Computed values

We ran HISS on HfZr2Ru3Ge2Si [Amm2] (remark: doubtful: the cell and its end members may not have kept one structure) and found that its energy of mixing ΔE_mix (reference states: Hf3Ru3Ge2Si and Zr3Ru3Ge2Si, both in space group P-62m) is -0.124 meV per atom.